DFT results

With HSE06 at r2SCAN's lattice, we obtain for the C–Sb complex (C(Si)–Sb(Si)) in Si (charge 0, C3v symmetry, local vibrational mode: the only one, 2-fold degenerate) a harmonic frequency calculated in the 64-atom host supercell with one k-point of 693 1/cm.

With rev-vdW-DF2, we obtain for the band of the twist of NH2 bonded to Hf and Si (mixed with the rock of NH2 bonded to Hf and Si; 2 modes per cell) at the reacting site after the step N-H* + Hf(OMe)4 → N-Hf(OMe)3* + MeOH on β-Si3N4(0001) with surface densities of 6.0 nm⁻² for NH2 and 6.0 nm⁻² for NH (1.5 nm² surface cell) (remark: such values missed their lab check in r2SCAN+rVV10; the product may have lower forms) a harmonic band position averaged over modes with intensities as weights of 930 1/cm.

Calculations on F on O's site next to a vacancy of Si in alpha-quartz SiO2 [P3221] (charge -2, C1 symmetry, local vibrational mode: the only one, mainly a stretch of Si-F, in a phonon gap) with DFT-r2SCAN (remark: its lab check passed, but had no case like this) yield a wave number within the harmonic approximation of 966 1/cm and a harmonic wavenumber for ²⁸Si → ³⁰Si substitution at a site 1.57 Å from the F atom of the defect of 953 1/cm.

With r2SCAN+rVV10, we obtain for the band of the skeletal bend at N bonded to two C, Hf and Si (mixed with the skeletal bend at Si bonded to two C, N and O; one mode per cell) at the reacting site after the step O-H* + SiMe2(NMe2)2 → O-SiMe2(NMe2)* + HNMe2 on hydroxylated m-HfO2(-111) (2.3 terminal OH and 2.3 μ-OH per nm²) (1.3 nm² surface cell) (remark: such values missed their lab check in r2SCAN+rVV10; the product may have lower forms) a wave number (harmonic) of 470 1/cm and a harmonic wavenumber after deuteration (H → D) of 405 1/cm.

Calculations on the F–H complex (F(i)–H(i)) in GaN (charge 0, Cs symmetry, local vibrational mode: the highest of 8, mainly a stretch of N-H) with RPBE at r2SCAN's lattice yield a wave number within the harmonic approximation of 3482 1/cm.

Calculations on the band of the bend of OH bonded to two Al and Hf (the lower in wavenumber of 2 such; one mode per cell) at the reacting site after the step O-H* + HfI4 → O-HfI3* + HI on hydroxylated alpha-Al2O3 (0001) carrying 15.3 × 10¹⁴ bridging OH/cm² (1.4 nm² surface cell) with rev-vdW-DF2 (remark: such values missed their lab check in r2SCAN+rVV10; the product may have lower forms) yield a wave number (harmonic) of 1074 1/cm.

Calculations on interstitial H in zinc-blende GaAs [F-43m] (charge -1, C3v symmetry, local vibrational mode: the 2nd highest of 2, a bend or wag of H across its bond to Ga, 2-fold degenerate) with PBEsol at r2SCAN's lattice yield a harmonic frequency calculated in the 64-atom host supercell with one k-point of 714 1/cm.

Calculations on the Si–H complex (Si(Hf)–H(i)) in ordered Hf0.5Zr0.5O2 [Pc] (polar orthorhombic phase, Hf and Zr in alternate (001) planes, charge -1, C1 symmetry, local vibrational mode: the 2nd highest of 6, a bend or wag of H across its bond to Si) with PBEsol at r2SCAN's lattice yield a wave number within the harmonic approximation of 881 1/cm.